With r²SCAN, we obtain for Hf₄MnN₂ [#63] a quadrupole coupling size (N) of 0.332 MHz and a highest NQR line (N) of 0.317 MHz.
With r²SCAN+rVV10, we obtain for BiInSn₂S₅ [#36] a density of 5.34 g/cm³.